Calculated properties

monoclinic hafnium oxide (space group P21/c), mercury on the hafnium site, M_tot = 0 μ_B at q = 0, M_tot = 1 μ_B at q = -1 / DFT (r2SCAN) (remark: a lower electronic state was found; one vibration describes it poorly; from an extrapolated curve; such barriers missed their lab check, and real ones can be far lower) / classical barrier to electron trapping by the defect in charge state 0, from configuration-coordinate curves 0.01 eV
β-Si3N4 (space group P63/m), Si on N's site next to a vacancy of N, on the N site with 3 Si neighbours at a mean 1.74 Å and the N site with 3 Si neighbours at a mean 1.74 Å, net spin 0 μB at charge -2 and 1 μB at charge -3 / hybrid DFT (HSE06) (remark: such barriers missed their lab check, and real ones can be far lower) / classical barrier to electron trapping by the defect in charge state -2, from configuration-coordinate curves 0.05 eV / ΔE_b for e⁻ capture (Marcus), initial charge state -2 0.05 eV